[DFT-r2SCAN] rhombohedral RuFeK₂O₆ [No. 160]: net magnetic moment = 0.18 μB per atom
[DFT-r2SCAN] PbCuF4 [C2/m], (010) surface, 8.6 Å film (remark: doubtful: it includes the strain energy of another functional's geometry): surface energy = 0.45 J/m²